compound, case, functional, remark, (+2/+1) charge transition level above the a-La2O3 VBM [eV]
near-interface oxygen vacancy in a-La2O3/a-SiO2, "mixed La/Si coordination (3 La, 1 Si), 0.8 Å inside a-La2O3 from interface 2", r2SCAN meta-GGA, one site in one model; the defect moves or rebonds away from this site; a nearby site is lower; a lower state of another sort isn't counted; not converged with the cell's size; a lower structure may be missing; the same calculation in HSE06 missed its lab check, 0.79